* amorphous InGaZnO4, Zn atom (bonded to 5 O; 2.90 Å from the defect) at interstitial H (charge +1; as a hydroxyl; nearest metals Zn at 2.3 Å, Zn at 2.6 Å, Zn at 2.6 Å, Zn at 2.7 Å and Ga at 2.8 Å): LAK on r2SCAN geometries (remark: such values missed their lab check; a learned potential made the glass; the sign means little, as η is near 1) ⁶⁷Zn C_Q -17.2 MHz